compound & space group & system & method & result \\
\hline
Sc2GeHfO7 & Cm, no. 8 & (010)-oriented surface, t_film = 4.4 Å & BLYP & electron affinity 2.38 eV \\
Ga2Al3As2Sb3 & Cm, no. 8 & - & PET-OMAD-S (machine-learned potential) & volume 26.3 Å³/atom \\
IrCoGeSi & P2_1, no. 4 & (100)-oriented surface, t_film = 13.8 Å & optB88-vdW & work function 4.54 eV \\
ordered Cs0.75Rb0.25Cl & Cmmm, no. 65 & neutral Cl self-interstitial (Cl_i), 32-atom host supercell, chemical potentials taken from the elemental phases & MACE-MPA-0 (machine-learned potential) & defect formation energy 0.52 eV \\